Crystal & System & Theory & Density of states within about 0.4 eV of the Fermi level [states/eV per atom] & Spin polarisation near the Fermi level [%] & Net spin moment of the cell [μB] & Largest spin moment on one atom [μB] \\
\hline
AlCTi$_{2}$ MAX phase & aluminum-site manganese, with 25% manganese & r²SCAN & 0.426 & 9.80 & 2.91 & 3.861 \\